Simulation summary

1. Sc4SbTe3 in I4/mmm, neutral V(Te) (site 1 of 2), 32-atom cell: DFT (PBEsol) DOS within ~0.4 eV of E_F 0.677 states/eV per atom
2. intermetallic Ba2Ag in P31m, neutral V(Ba) (11-fold site), 27-atom cell: DFT (PBEsol) DOS within ~0.4 eV of E_F 1.084 states/eV per atom
3. Sc10Sb3Te3 in P-62m, Bi(Sc) (next to 3 Sb, 2 Sc and 3 Te), 1 in 20: DFT (PBEsol) DOS within ~0.4 eV of E_F 0.795 states/eV per atom
4. Nb2CrMo3 in R-3m: rSCAN DOS within ~0.4 eV of E_F 1.038 states/eV per atom
5. hafnium vanadium carbide Hf2V2C3 in C2/m, Y(Hf), 1 in 10: r2SCAN+SOC DOS within ~0.4 eV of E_F 0.380 states/eV per atom
6. CuAl2-type AgIn2, Ni(In), 1 in 16: DFT (r2SCAN) DOS within ~0.4 eV of E_F 0.386 states/eV per atom
7. strontium platinum gold arsenide Sr2Pt3AuAs4 in P-4m2, neutral Sr(Au), 40-atom cell: DFT (r2SCAN) DOS within ~0.4 eV of E_F 0.336 states/eV per atom
8. intermetallic MnRuIn2Sn2 in P42_12: BEEF-vdW DOS within ~0.4 eV of E_F 0.586 states/eV per atom, DOS spin polarization near E_F -16.22 %, largest atomic spin magnetic moment 2.888 Bohr magnetons
9. calcium rhodium phosphide Ca2Rh3P in R-3m, neutral Ca(Rh), 24-atom cell: MN15-L DOS within ~0.4 eV of E_F 0.413 states/eV per atom
10. intermetallic MgZrIn6 in P4/mmm: DFT (PBEsol) DOS within ~0.4 eV of E_F 0.459 states/eV per atom
11. tantalum selenide Ta2Se in P4/nmm, Pb(Ta) (13-fold site), 1 in 16: rVV10 DOS within ~0.4 eV of E_F 0.510 states/eV per atom
12. yttrium cobalt zinc germanide Y2Co3ZnGe4 in C222, Sc(Y), 1 in 6: AM05 DOS within ~0.4 eV of E_F 0.742 states/eV per atom, DOS spin polarization near E_F -13.11 %, net spin magnetisation per cell 1.883 Bohr magnetons, largest atomic spin magnetic moment 0.666 Bohr magnetons